r²SCAN shifted to the HSE06 gap gives Tl2AgAlF6 [Fm-3m] a direct absorption edge (α = 10 μm⁻¹) of 6.02 eV, a direct contribution to the absorption coefficient at 589 nm of 0.00 per μm and an ideal solar conversion efficiency of a 0.5 micron thick PV cell without phonon-assisted absorption of 0.0 %.
r²SCAN shifted to the HSE06 gap gives YKCs₂F₆ [Fm-3m] a direct absorption edge (α = 10 μm⁻¹) of 9.79 eV, a direct contribution to the absorption coefficient at 589 nm of 0.00 per μm and an ideal solar conversion efficiency of a 0.5 micron thick PV cell without phonon-assisted absorption of 0.0 %.
r²SCAN+U+rVV10 shifted to the HSE06 gap gives Cs2ZnMnCl6 [Fm-3m] a direct absorption edge (α = 10 μm⁻¹) of 4.95 eV, a direct contribution to the absorption coefficient at 589 nm of 0.00 per μm and an ideal solar conversion efficiency of a 0.5 micron thick PV cell without phonon-assisted absorption of 0.0 %.
r²SCAN+U+rVV10 shifted to the HSE06 gap gives SnMnCs₂Cl₆ [Fm-3m] a direct absorption edge (α = 10 μm⁻¹) of 4.04 eV, a direct contribution to the absorption coefficient at 589 nm of 0.00 per μm and an ideal solar conversion efficiency of a 0.5 micron thick PV cell without phonon-assisted absorption of 0.8 %.